Computed values

- CuMoO<sub>4</sub>-III, +2% biaxial strain in the (001) plane, other dimensions held: MACE-MPA-0 (machine-learned potential) energy difference ΔE with respect to the unstrained lattice 6.506 meV per atom, mean in-plane stress σ<sub>∥</sub> (positive = tensile) 4.190 GPa